Calculated properties

[r2SCAN] MgPt5Bi [P4/mmm]: calculated band gap = 0.00 eV
[r²SCAN + SOC] InSiTe3 [P-31m, trigonal]: valence spin splitting = 0.00 meV, valence spin splitting coefficient α = 0.00 eV Å, conduction spin splitting = 0.00 meV, conduction spin splitting coefficient α = 0.00 eV Å